First-principles data

amorphous ZrSiO4, reaction Zr-O + H2O → Zr-OH + H-O of one molecule with one Zr-O bond, at one 1.99 Å bond picked as typical, with the attacked Zr bonded to 8 O, and the leaving O to 1 Si and 1 Zr at an angle of 160° to the bond, at the transition state by r²SCAN+rVV10 (remark: a learned potential made the glass; other bonds change too; the attacked bond doesn't fully break; a higher saddle may lie on the way) -> Bader atomic charge Q of the attacked zirconium centre 2.69 e, AIM charge on the departing oxygen atom -1.47 e, q_Bader(O of the molecule) -1.28 e, QTAIM charge of the transferred H atom 0.66 e
amorphous ZrO2, reaction Zr-O + H2 → Zr-H + H-O of one molecule with one Zr-O bond, at one 2.02 Å bond picked as typical, with the attacked Zr bonded to 7 O, and the leaving O to 3 Zr at angles of 107° and 145° to the bond, before the molecule comes by r²SCAN+rVV10 (remark: a learned potential made the glass) -> Bader atomic charge Q of the attacked zirconium centre 2.66 e, AIM charge on the departing oxygen atom -1.30 e